First-principles data

SiO2/Si(110), O vacancy (charge 0; 3.4 Å into the amorphous SiO2 from the interface; nearest its centre are Si at 1.4 Å, Si at 1.4 Å and O at 2.4 Å) in a stack by PBEsol on HSE06 geometries (remark: atoms' shifts narrowly missed their lab check; one small model of the interface) -> change in Si 2p binding energy on introducing the defect (initial-state model, 2-atom average at 1.4 Å from the defect centre) -0.11 eV, defect-induced initial-state O 1s binding-energy shift for one atom 2.4 Å from the defect center (lower-valued of 2 site types at that distance) 0.00 eV, defect-induced ΔE_B(O 1s) (initial state, one atom 2.4 Å from the defect center, higher of 2 distinct values there) 0.10 eV, initial-state O 1s binding energy shift due to the defect, for a single atom 2.5 Å from the defect centre 0.08 eV, change in O 1s binding energy on introducing the defect (initial-state model, 3-atom average at 2.6 Å from the defect centre) -0.02 eV, initial-state Si 2p binding energy shift due to the defect, for a single atom 3.2 Å from the defect centre -0.04 eV